Simulation summary

Formula	Space group	Case	Method	Remark	Result
BaZn	Pm-3m	-	r2SCAN	without LO-TO splitting	highest optical phonon frequency at Γ 99 cm-1
CuAg3Si2Se6	P1	-	PET-MAD-S 1.6 (machine-learned potential)	without LO-TO splitting	highest optical phonon frequency at Γ 452 cm-1
BaMgSiSn2	I-4m2	on the lattice of BaMgGaSn2	PBEsol	-	minimum optical phonon frequency ω_min at the Γ point (imaginary modes negative) 44.67 cm-1
YScO3	P63/mmc	-	PBEsol	without LO-TO splitting	highest optical phonon frequency at Γ 683 cm-1
K2CdHgSb2	P-6m2	-	PBEsol	-	shear modulus (VRH average) 14.86 GPa; E_VRH 36.87 GPa; elastic stiffness coefficient c11 76.19 GPa; elastic stiffness coefficient c12 32.52 GPa; elastic stiffness coefficient c13 7.72 GPa; elastic stiffness coefficient c33 20.18 GPa
Ba2LuPO6	Fm-3m	-	HISS+SOC	without LO-TO splitting	highest optical phonon frequency at Γ 812 cm-1
TaSnPtS6	Cm	-	rVV10	-	average volume per atom 21.7 A^3/atom
RbNa5P2	P3m1	-	r2SCAN	-	theoretical min. direct gap 0.437 eV
Nb2W5	R-3m	under biaxial strain of +1% in the (0001) plane, other dimensions fixed	PBEsol	-	D(E) averaged from about 0.2 eV below to about 0.2 eV above EF 0.394 states/eV per atom; strain energy Es 6.171 meV/atom; average in-plane normal stress (+ tensile, − compressive) 6.018 GPa
MgScCu4	F-43m	uniaxial strain ∥ [111]: +2%	OFR2	-	D(E) averaged from about 0.2 eV below to about 0.2 eV above EF 0.521 states/eV per atom; strain energy Es 2.607 meV/atom; σ_uniaxial (tensile > 0) 3.527 GPa
Y6Pt3Al2Ga	C2	-	PET-OMat-S (machine-learned potential)	-	average volume per atom 23.4 A^3/atom
Hf2ZrTa3Fe6	Cmmm	-	optB88-vdW	-	D(E) averaged from about 0.4 eV below to about 0.4 eV above EF 0.761 states/eV per atom; spin polarisation of the electronic states near the Fermi level 50.69 %; maximum site-projected spin moment 0.742 Bohr magnetons